First-principles data

a Si vacancy near the interface of nitridated SiO₂ with the polar faces of 4H-SiC (0.6 Å into the 4H-SiC from interface 1, the Si face, (0001), of 4H-SiC against nitrided SiO2, at a site bonded to 3 C + 1 N) was studied in TASK (remark: one site in one model; a metastable level in HSE06; the defect moves or rebonds away from this site; a broken-symmetry spin state; the same calculation in HSE06 missed its lab check), where its defect level (+1/-1) above E_V of 4H-SiC equals 1.14 eV and its defect level (0/-1) above E_V of 4H-SiC equals 0.85 eV.